adsorbed Hf monomer at a type-B step (triangular microfacet) on Rh(111) by transition-state theory on PBEsol (remark: the same calculation in r2SCAN+rVV10 missed its lab check on barriers; the prefactor is assumed, and may be tenfold off) => rate per path of descending the step by exchange (25 °C) 4.9e+06 s⁻¹, rate per path of descending the step by exchange (100 °C) 6.4e+07 s⁻¹, rate per path of descending the step by exchange (250 °C) 1.2e+09 s⁻¹, rate per path of descending the step by exchange (400 °C) 6.1e+09 s⁻¹